Calculated properties

Task: estimate the DFT-LDA result for rock-salt GaTe (Fm-3m) (-0.75% uniaxial strain along [001]).
Answer: density of states within about 0.2 eV of the Fermi level 0.376 states/eV per atom, mean Fermi velocity 12.01 10⁵ m/s, energy relative to the unstrained cell 0.283 meV/atom and uniaxial stress, positive in tension -0.605 GPa

Task: estimate the r2SCAN meta-GGA result for the calcium iridium zinc germanide Ca2Ir4ZnGe3 (P-4m2, #115).
Answer: density of states within about 0.2 eV of the Fermi level 0.328 states/eV per atom, shear modulus (Hill average) 46.58 GPa, Young's modulus (Hill average) 126.5 GPa, elastic constant C11 209.6 GPa, elastic constant C12 99.11 GPa and elastic constant C13 127.2 GPa

Q: What does SCAN+rVV10 give for NbSn2S2Se4 (P3m1, #156) (under biaxial strain of -1.2% in the (0001) plane)?
A: The density of states within about 0.2 eV of the Fermi level is 0.520 states/eV per atom, the energy relative to the unstrained cell is 3.280 meV/atom and the mean in-plane stress, positive in tension is -2.026 GPa.

Task: estimate the DFT-LDA result for Sc4Te3Se (Cmmm, #65).
Answer: density of states within about 0.2 eV of the Fermi level 0.662 states/eV per atom

Task: estimate the MS-PBEl result for intermetallic PdGaSn (R3m, #160).
Answer: density of states within about 0.2 eV of the Fermi level 0.400 states/eV per atom and mean Fermi velocity 7.637 10⁵ m/s

Q: What does TPSS give for NbWRuCu5 (Pmm2) (remark: doubtful: the average over energy may be far from the value at the Fermi level itself, and can even change the other way)?
A: The density of states within about 0.2 eV of the Fermi level is 1.015 states/eV per atom.

Task: estimate the r2SCAN meta-GGA result for the strontium mercury phosphide SrHg2P2 (P-3m1, #164).
Answer: density of states within about 0.2 eV of the Fermi level 0.041 states/eV per atom

Q: What does DFT-LDA give for intermetallic TiPd2 (I4/mmm, #139) (at a pressure of 5 GPa)?
A: The density of states within about 0.2 eV of the Fermi level is 0.696 states/eV per atom and the mean Fermi velocity is 3.266 10⁵ m/s.

Task: estimate the HSE06 hybrid DFT result for CsCl-type RhIn (under biaxial strain of +0.5% in the (110) plane).
Answer: density of states within about 0.2 eV of the Fermi level 0.340 states/eV per atom and mean Fermi velocity 7.033 10⁵ m/s

Q: What does HSE06 hybrid DFT give for intermetallic Ta5Mn4Rh (P4/mmm, #123)?
A: The density of states within about 0.2 eV of the Fermi level is 0.414 states/eV per atom.

Q: What does DFT-LDA give for intermetallic Y3Tl (Pm-3m, #221) (under biaxial strain of -0.75% in the (111) plane)?
A: The density of states within about 0.2 eV of the Fermi level is 1.469 states/eV per atom, the mean Fermi velocity is 2.312 10⁵ m/s, the energy relative to the unstrained cell is 0.997 meV/atom and the mean in-plane stress, positive in tension is -0.874 GPa.

Q: What does DFT-LDA give for Ag2Al (Pmmn) (-1.5% biaxial strain in the (001) plane, other dimensions held)?
A: The density of states within about 0.2 eV of the Fermi level is 0.304 states/eV per atom, the energy relative to the unstrained cell is 6.504 meV/atom and the mean in-plane stress, positive in tension is -4.664 GPa.